| Formula | Space group | Case | Theory | Bader charge of the Sr atom (defect charge -1) [e] |
|---|---|---|---|---|
| Al8SbAs7 | F-43m | Al-site Sr (Sr_Al), ordered alloy, 16e site, 4 As neighbours at a mean 2.48 Å | r2SCAN meta-GGA | 1.41 |